- Hf2Ta3MoC6 [P-3m1, #164]: SevenNet-l3i5 (machine-learned potential) Hill shear modulus 152.8 GPa, aggregate Young's modulus Y (VRH) 394.3 GPa, elastic tensor component C11 497.8 GPa, elastic tensor component C12 196.9 GPa, elastic tensor component C13 237.4 GPa, elastic tensor component C33 482.4 GPa
- ordered NiGa0.25Al0.75 [P4/mmm, #123]: PET-OMat-S (machine-learned potential) Hill shear modulus 65.43 GPa, aggregate Young's modulus Y (VRH) 172.2 GPa, elastic tensor component C11 195.8 GPa, elastic tensor component C12 136.5 GPa, elastic tensor component C13 135.8 GPa, elastic tensor component C33 196.4 GPa
- YBiO4 [P2/c]: PET-OMat-S+D3(BJ) (machine-learned potential) Hill shear modulus 52.09 GPa, aggregate Young's modulus Y (VRH) 136.2 GPa, polycrystalline Poisson's ratio ν (Hill average) 0.308, polycrystalline longitudinal elastic wave velocity vl 4.993 km/s, S-wave velocity of the polycrystalline material 2.632 km/s, Debye temperature ΘD from the average sound velocity 369.6 K
- Cu2SnS2Se [Imm2]: PBEsol Hill shear modulus 27.15 GPa, aggregate Young's modulus Y (VRH) 72.58 GPa, polycrystalline Poisson's ratio ν (Hill average) 0.337, polycrystalline longitudinal elastic wave velocity vl 4.585 km/s, S-wave velocity of the polycrystalline material 2.275 km/s, Debye temperature ΘD from the average sound velocity 277.6 K
- YTiRu2 [P4/mmm]: PET-OMat-S (machine-learned potential) Hill shear modulus 55.96 GPa, aggregate Young's modulus Y (VRH) 148.7 GPa, elastic tensor component C11 259.8 GPa, elastic tensor component C12 83.20 GPa, elastic tensor component C13 93.41 GPa, elastic tensor component C33 242.8 GPa
- ordered Sc0.625Al0.375N [Pmmm, #47]: PET-OMAD-S (machine-learned potential) Hill shear modulus 165.1 GPa, aggregate Young's modulus Y (VRH) 394.2 GPa, polycrystalline Poisson's ratio ν (Hill average) 0.194, polycrystalline longitudinal elastic wave velocity vl 10.12 km/s, S-wave velocity of the polycrystalline material 6.234 km/s, Debye temperature ΘD from the average sound velocity 944.0 K
- Sr2Zn2In2Cd3Ga [C2]: PET-OMat-S (machine-learned potential) (remark: doubtful: it relaxed to a cell whose proportions differ from the given one's by over 8%) Hill shear modulus 16.85 GPa, aggregate Young's modulus Y (VRH) 44.31 GPa, highest Gamma-point phonon wavenumber of the calculated cell 172.7 cm⁻¹, mixing energy relative to SrZnInGa2 and SrZnInCd2 in the Imm2 structure 14.49 meV atom⁻¹, polycrystalline Poisson's ratio ν (Hill average) 0.315, polycrystalline longitudinal elastic wave velocity vl 3.179 km/s
- Sr2LuBiO6 [Fm-3m, #225]: SevenNet-l3i5+D3(BJ) (machine-learned potential) (remark: doubtful: the cell is unstable against strain in DFT) Hill shear modulus 69.29 GPa, aggregate Young's modulus Y (VRH) 176.9 GPa, elastic tensor component C11 264.2 GPa, elastic tensor component C12 65.46 GPa, elastic tensor component C44 54.25 GPa, polycrystalline Poisson's ratio ν (Hill average) 0.276